{"formula": "dissociation of adsorbed CH₃OH into adsorbed CH₃O and H on CH₂CHCHCH₂-precovered Ru(0001) (2.0 CH₂CHCHCH₂ per nm²)", "case": "1.02 nm² cell", "xc": "harmonic transition-state theory on rev-vdW-DF2", "remark": "this method missed its lab check on clean surfaces' barriers; any barrier to entering the layer is left out", "log10 of the reactive uptake coefficient at 300 °C, excluding site blocking by the layer": -1.9}
{"formula": "the reaction NH3* → NH2* + H* on Mo(110) precovered with 1.1 PhMe per nm²", "case": "1.75 nm² cell", "xc": "harmonic transition-state theory on rev-vdW-DF2", "remark": "this method missed its lab check on clean surfaces' barriers; any barrier to entering the layer is left out", "log10 of the reactive uptake coefficient at 300 °C, excluding site blocking by the layer": -0.3}